Computed values

| Crystal | Symmetry | System | Method | Remark | Result |
|---|---|---|---|---|---|
| K2HgTiO4 | Pnma | - | HSE06+D3 | - | net magnetization 0.00 μB/atom |
| BaCu₆O₄ | Pbcn | temperature: 300 | Boltzmann equation in PET-MAD, on a structure that the potential relaxed and DFT didn't | - | average κ_L at 300 K (MLIP, BTE) 1.02 W/mK; lattice thermal conductivity along the most conductive direction at 300 K from the Boltzmann transport equation with a machine-learned potential 1.23 W/mK; lowest principal lattice thermal conductivity (LTC) at 300 K from a phonon BTE calculation with a machine learning potential (MLP) 0.91 W/mK; ratio of κ_L along the most conductive direction to that along the least conductive at 300 K (Boltzmann transport, ML interatomic potential) 1.35; average lattice thermal conductivity without isotope scattering at 300 K from the Boltzmann transport equation with a machine-learned interatomic potential 1.02 W/mK; mean relative phonon linewidth at 300 K (BTE, machine-learning potential) 3.44 % |
| K2Pt2Ge | C2221 | - | r2SCAN | - | ρ_calc 7.28 g/cc; decomposition energy (negative if stable) -7 meV/atom; atomization energy per atom 3.79 eV per atom; Fermi-level density of states 0.37 per eV per atom |
| SrNi₃As₃ | Pm-3n | - | r2SCAN | - | ω_max(Γ) without LO-TO splitting 322 cm⁻¹; lowest optic-mode frequency ω_opt,min -126 cm⁻¹ |
| PtGa₂V₂Te₇ | P3m1 | - | r2SCAN+D4 | the magnetic order is undecided | maximum atomic magnetic moment μ_max 2.24 Bohr magnetons; saturation magnetic polarisation J_s 0.16 T; spin polarization ratio at the Fermi energy (absolute value) 74 %; energy of the lowest non-ferromagnetic order relative to the ferromagnetic state 0.0 meV per magnetic atom |
| Lu₃O₄F(310) surface | C2/c | - | r2SCAN | perhaps lowered by a distortion | surface energy per unit area 0.84 J m⁻² |
| Au₃Hg(110) surface | Pm-3m | - | PBEsol | - | work function φ 4.85 eV |
| Ge₂NbN₄ | P6₃/mmc | - | r2SCAN, for the best-conducting or the mean polarisation | - | ħω at interband Im ε = 1 (best-conducting or mean polarization) 1.89 eV |
| Si₇C(211) surface | P-43m | - | r2SCAN | - | surface energy per unit area 1.23 J m⁻² |
| NaZn₂Cr₂O₁₀H₃ | C2/m | - | r2SCAN+rVV10 | - | compression modulus 73 GPa |
| CdIn₂SnP₄ | I-4 | temperature: 300 | r2SCAN+rVV10 | - | lattice contribution to the thermal conductivity at 300 K, maximized over direction (Boltzmann equation, r2SCAN functional) 25.65 W/mK; isotope-pure κ_ph at T = 300 K, averaged over directions (BTE, r2SCAN) 26.25 W/mK; 4-phonon to total scattering rate ratio for heat-carrying modes (phonon BTE, r2SCAN, 300 K) 20.2 %; MFP below which phonons contribute 50% of κ_lat at 300 K (r²SCAN, BTE) 386.4 nm; κ_L along a at 300 K (BTE, r2SCAN) 25.65 W/mK; b-axis κ_l at T = 300 K obtained by solving the BTE with the r²SCAN functional 25.65 W/mK |
| CsSrAsSe4 | P21 | (010) surface | r2SCAN+rVV10 | - | surface energy per unit area 0.30 J m⁻² |
| Fe3RhO6 | R3 | - | r2SCAN+U | - | maximum atomic magnetic moment μ_max 3.90 Bohr magnetons; saturation magnetic polarisation J_s 0.57 T; energy of the lowest non-ferromagnetic order relative to the ferromagnetic state -144 meV per magnetic atom |
| AgAlSi2As4 | I-4 | carriers: holes | a model fitted to full electron-phonon transport (PBEsol, on bands fitted to HSE06's, with spin-orbit coupling) | - | peak p-type power factor (PF) 25 μW/(cm K²) |
| monoclinic WO3 | P21/c | (100) surface | r2SCAN+U | - | surface energy per unit area 0.92 J m⁻² |
| Cs2BaSb | F-43m | - | r2SCAN | - | net magnetization 0.00 μB/atom |